DFT results

PBEsol gives ilmenite-type lithium niobate (0001) (R-3) (18.5 Å thick) an ionization energy of 6.65 eV.

HSE06@PBE gives a two-dimensional crystal of ordered Sn0.5Ge0.5Se0.25Te0.75 (Pm) (1 layer thick) (remark: doubtful: the step to a band edge, which was taken from another method's bands, may not hold here) an ionization energy of 4.04 eV.

PBEsol gives In2PBr (1 0 0) (Pmn21) (4.1 Å thick) an ionization energy of 5.23 eV.

PBE predicts that zinc blende mercury selenide (1 1 0) (11.1 Å thick) has an ionization energy of 5.31 eV. Experiment gives HgSe (F-43m) an ionisation energy of 5.8 eV (photoelectric threshold).